Calculated properties

Task: estimate the r2SCAN meta-GGA result for AsPO4 (Cc).
Answer: heat of formation -1.9 eV per atom

Q: What does r2SCAN+rVV10 give for ordered Ga0.5Al0.5Cl3 (P312)?
A: The heat of formation is -1.6 eV per atom.